Simulation summary

With HSE, we obtain for Be4Mg3Se2Te5 (R3m) a calculated bandgap of 2.48 eV.
Calculations on TiAg3 (No. 194) (-1% (0001) biaxial strain) with EAM (force field) (remark: without LO-TO splitting) yield a highest Γ-point phonon frequency of 231 1/cm.
Calculations on Hf3CN2 (No. 189) (fixed Nb3CN2 cell) with r²SCAN yield a ρ(300 K) of 56.0 μΩ-cm.
Calculations on Mo3Au2 (No. 139) with SevenNet-l3i5 (machine-learned potential) yield a lowest zone-centre optic mode frequency (negative when imaginary) of 91.60 1/cm.
With GGA-PBEsol, we obtain for CaSc2ZrO6 (No. 146) (external pressure of 5 GPa) a lowest zone-centre optic mode frequency (negative when imaginary) of 181.0 1/cm, a mean clamped-ion dielectric constant of 4.578, a static refractive index n(0) averaged over directions of 2.140 and a signed birefringence (nε − nω) of -0.079.
With MGGAC, we obtain for ZnAlAsS (R3m) a conduction-band effective mass of 0.24 m0.
Calculations on InGa3P2Sb2 (No. 156) with PET-OMat-S (machine-learned potential) yield a cell volume per atom of 26.8 Å³ per atom.
With rev-vdW-DF2, we obtain for ordered Ni5Sn0.5Ge0.5 (No. 12) an average DOS within approximately ±0.4 eV of the Fermi level of 1.300 states/eV per atom, a degree of spin polarisation around EF of -17.79 % and a maximum site-projected spin moment of 0.204 μB.
Calculations on BiScSeTe2 (No. 166) with SevenNet-l3i5 (machine-learned potential) (remark: doubtful: it includes the strain energy of another functional's geometry) yield a formation energy of -0.81 eV atom⁻¹.
With GGA-PBEsol, we obtain for BaZnAgGe2 (No. 119) an elastic stiffness c33 of 98.50 GPa, an elastic stiffness c44 of 46.00 GPa, a ħω_p (directional average) of 4.537 eV, a bare in-plane plasma frequency ωp,ab of 4.619 eV, an intraband plasma energy for polarisation parallel to the c axis of 4.370 eV and a product of resistivity and electron mean free path, averaged over directions of 18.35 10⁻¹⁶ Ω m².
Calculations on MgZn2Se3 (No. 115) with GGA-PBEsol yield a θD^el of 257.7 K.
With GGA-PBEsol, we obtain for Sc4Se3STe2 (No. 5) a lowest zone-centre optic mode frequency (negative when imaginary) of 26.30 1/cm.